Calculated properties

cubic ScIrZnGa(311) slab in F-43m | r2SCAN meta-GGA | surface energy: 1.2 J/m²
monoclinic NbCo2CdP3 in Pm | r²SCAN+rVV10 | magnetic moment: 0.0 μB per atom
monoclinic Ta2S5 in P21/m | r²SCAN+rVV10 | magnetic moment: 0.0 μB per atom
CdMn2WO6 in R3 | r²SCAN+U+rVV10 | magnetic moment: 0.0 μB per atom
orthorhombic TiRu2O7 in C2221 | r²SCAN+rVV10 | volume: 10 Å³ per atom
NbO(SeO3)F in P31 | r²SCAN+rVV10 | magnetic moment: 0.0 μB per atom
orthorhombic Hg5GaP2O in I212121 | r²SCAN+rVV10 | formation energy: -0.2 eV per atom
tetragonal MnCo2Ga3 in P4/mmm | r2SCAN meta-GGA | density: 8.52 g/cm³ | energy above competing phases: 51 meV/atom | cohesive energy: 3.71 eV/atom | states at Fermi level: 0.45 per eV per atom